Formula  Symmetry  Case  Method  Total magnetic moment of the cell with one extra C atom relative to the pristine cell [Bohr magnetons]
Ni4GeSi  Pmn21, orthorhombic  carbon in an interstitial position (C_i)  revTPSS  0.00